With GGA-PBE, we obtain for orthorhombic CoPd3Bi4 [#36] a largest atomic spin magnetic moment of 0.980 μB. Calculations on a sheet of titanium tribromide (+1.5% uniaxial strain along a shortest lattice vector, other dimensions held) with r²SCAN yield a largest atomic spin magnetic moment of 0.874 μB.